Calculated properties

crystal	symmetry	case	method	remark	formation energy [eV]
TiGa6	P6_3/mmc	neutral Ga-on-Ti antisite, 28-atom cell, Ga-rich	r2SCAN+D3(BJ)-ATM+SOC	-	1.56
BaZrWN4	P21/m	neutral W-on-Zr antisite, 28-atom cell, from the pure elements	rev-vdW-DF2	doubtful: it includes the strain energy of another functional's geometry	4.78
Ti5Ir6Zn	C2/m	neutral Zn-on-Ti antisite (site 3 of 3), 24-atom cell, from the pure elements	DFT (PBEsol)	-	0.43
SnGe7	P-4m2	neutral Sn-on-Ge antisite (site 1 of 4), 32-atom cell, Sn-rich	PET-OMat-S (machine-learned potential)	-	0.17
In2GaPSb2	P3m1	neutral Ga-on-P antisite, 24-atom cell, from the pure elements	PET-OMat-S (machine-learned potential)	-	1.32
Mg4Bi3	I-43d	neutral Bi-on-Mg antisite, 28-atom cell, Bi-rich	PET-MAD-S 1.6 (machine-learned potential)	-	0.99
TaAs2	C2/m	neutral Ta-on-As antisite (5-fold site), 36-atom cell, As-rich	DFT (r2SCAN)	-	4.83
Cd4HgS2Se3	Cm	neutral Se vacancy (next to 3 Cd and 1 Hg), 30-atom cell, from the pure elements	DFT (r2SCAN)	-	2.08
Y2Pt8P	Cm	neutral interstitial O, 33-atom cell, from the pure elements	DFT (PBEsol)	-	-1.45
AuSb	Fm-3m	neutral Ar interstitial, 32-atom cell, Sb-rich	hybrid DFT (HSE06)	doubtful: it includes the strain energy of another functional's geometry	2.79
Ti6PtNiSi8	Pm	neutral Ti vacancy (site 3 of 6), 32-atom cell, from the pure elements	hybrid DFT (HSE06)	doubtful: it includes the strain energy of another functional's geometry	2.20
Mn2FeC6N6	P-31m	neutral N-on-C antisite, 30-atom cell, from the pure elements	hybrid DFT (HSE06)	doubtful: it includes the strain energy of another functional's geometry	1.81
Ba2Bi	I4/mmm	neutral missing Ba atom (8-fold site), 30-atom cell, Bi-rich	r2SCAN+SOC	doubtful: it includes the strain energy of another functional's geometry	-1.22
HfSi2O6	C2/c	neutral missing O atom (site 1 of 3), 36-atom cell, from the pure elements	DFT (r2SCAN)	-	6.65
MgMoF5	C2/c	neutral missing F atom (site 3 of 3), 28-atom cell, from the pure elements	DFT (PBEsol)	not the ground state	5.64
ZnB2CrO6	R-3	neutral B-on-Zn antisite, 40-atom cell, from the pure elements	DFT (PBEsol)	-	0.02
Mg3Y3Pt2Cu	P31m	neutral missing Pt atom, 27-atom cell, from the pure elements	rMS-RPBEl	doubtful: it includes the strain energy of another functional's geometry	2.86
Si3CGe2	P3m1	neutral missing Ge atom (site 2 of 2), 24-atom cell, from the pure elements	DFT-LDA	doubtful: it includes the strain energy of another functional's geometry	2.17
Ga2Al3N5	R3m	neutral missing Ga atom (site 1 of 2), 40-atom cell, from the pure elements	DFT (r2SCAN)	-	7.23
Zn4SeTe3	P-43m	neutral Te-on-Se antisite, 32-atom cell, from the pure elements	PET-MAD-S 1.6 (machine-learned potential)	-	0.45
Ta6WMo	I4/mmm	neutral missing Mo atom, 32-atom cell, from the pure elements	PET-OMAD-S (machine-learned potential)	-	3.16
Mn2FeGaC	P4/mmm	neutral missing Fe atom, 30-atom cell, from the pure elements	r2SCAN+rVV10	-	0.95
CaCu3Sn4O12	Im-3	neutral missing Cu atom, 40-atom cell, from the pure elements	r2SCAN+D3(BJ)-ATM	-	3.73
CdHg3ZnS5	Cm	neutral missing Hg atom (site 3 of 3), 30-atom cell, from the pure elements	vdW-DF3-opt2	doubtful: it includes the strain energy of another functional's geometry	2.28
Pt2AuCu9	P4/mmm	neutral missing Cu atom (site 1 of 4), 48-atom cell, from the pure elements	SevenNet-0 (machine-learned potential)	-	0.55
Sc2C3N6	C2/m	neutral Sc vacancy, 33-atom cell, from the pure elements	SevenNet-l3i5 (machine-learned potential)	-	7.69
CsCuZnSe2	Cmme	neutral Cu interstitial, 30-atom cell, from the pure elements	OFR2	doubtful: it includes the strain energy of another functional's geometry	1.79
BaCuZn2	R-3m	neutral Cu interstitial, 32-atom cell, from the pure elements	hybrid DFT (HSE06)	doubtful: it includes the strain energy of another functional's geometry	0.38
Ba3CaGa3	P63/mmc	neutral Ga interstitial, 42-atom cell, from the pure elements	rev-vdW-DF2	doubtful: it includes the strain energy of another functional's geometry	0.62
BaFeRhP2	I-4m2	neutral Ba vacancy, 25-atom cell, from the pure elements	PET-OMat-S (machine-learned potential)	-	2.31
TiPt3Si6	P3m1	neutral Pt interstitial, 30-atom cell, from the pure elements	DFT (PBEsol)	-	-0.29
Ge3Si	Cmcm	neutral Si-on-Ge antisite (next to 4 Ge), 32-atom cell, Ge-rich	DFT (r2SCAN)	-	-0.05